| Compound | Space group | System | Theory | Remark | Result |
|---|---|---|---|---|---|
| wurtzite gallium(III) nitride | P6_3mc, no. 186 | pair made of F at an interstitial site and a missing Ga atom (F(i)–V(Ga)), net magnetization 0 μB (q = -2), 1 μB (q = -3) | r²SCAN | one charge is never the lowest (negative U) | mass-weighted displacement ΔQ between charge states -2 and -3 6.37 amu^½ Å; largest single-atom relaxation between charge states -2 and -3 1.23 Å |
| cubic BAs (boron arsenide) | F-43m, no. 216 | under (110)[001] shear, all other stress components relaxed | r²SCAN | - | normal strain ε_n across the shear plane at γ = 1.4% 0.0 %; normal strain ε_n across the shear plane at γ = 3.5% 0.0 %; normal strain ε_n across the shear plane at γ = 7% 0.2 %; normal strain ε_n across the shear plane at γ = 10.5% 0.4 %; normal strain ε_n across the shear plane at γ = 14% 0.8 %; normal strain ε_n across the shear plane at γ = 17.5% 1.4 % |